tetragonal MoBe12 (I4/mmm, #139), V_Be^0 defect (14-fold site), supercell of 52 atoms / HISS / density of states within about 0.4 eV of the Fermi energy 0.116 states/eV per atom
orthorhombic Cu5Au6 (Immm, #71) / DFT (PBEsol) / density of states within about 0.4 eV of the Fermi energy 0.282 states/eV per atom / Voigt–Reuss–Hill shear modulus 39.23 GPa / Young's modulus E in the Hill approximation 108.4 GPa / ν_H 0.382 / longitudinal wave speed c_L in a polycrystal 3.678 km/s / transverse acoustic velocity v_T in polycrystalline form 1.610 km/s
hexagonal Ni5Si (P-62m, #189) / HISS / density of states within about 0.4 eV of the Fermi energy 0.624 states/eV per atom
VWB2 (Amm2) / DFT (PBEsol) / density of states within about 0.4 eV of the Fermi energy 0.420 states/eV per atom
Hf2TiNi4Ge4 (Immm) / DFT (r2SCAN) / density of states within about 0.4 eV of the Fermi energy 0.408 states/eV per atom
hexagonal Bi3Ca5O12 (P-62m, #189), V_Bi^0 defect, supercell of 40 atoms / DFT (LDA) / density of states within about 0.4 eV of the Fermi energy 0.272 states/eV per atom
AgHgF6 (P-1), neutral Hg vacancy, 32-atom cell / hybrid DFT (HSE06) / density of states within about 0.4 eV of the Fermi energy 0.136 states/eV per atom
orthorhombic WNb2TaS8 (Imm2, #44), W_Nb^0 defect, supercell of 24 atoms / HSE06+D3(BJ) (remark: doubtful: the cells may differ in a second way, such as a distortion that only some of them made, so their differences needn't come from the stated change) / density of states within about 0.4 eV of the Fermi energy 0.337 states/eV per atom